DFT results

At the r²SCAN+rVV10 level, bis(ethylcyclopentadienyl)ruthenium adsorbed on a full inhibitor layer of iodoethane (bound by EtI → C2H4* + I* + ½ H2; 2.5 per nm²), less one molecule per cell, on clean (0001) surface of ruthenium (1.57 nm² surface unit cell) shows a shortest C–Ru distance between the molecule and the surface (C in the molecule, Ru in the surface) of 2.40 Å, a height of the precursor's Ru relative to the undisturbed layer's topmost non-H atom of 2.0 Å and a total Bader charge of the adsorbed molecule of -0.07 e.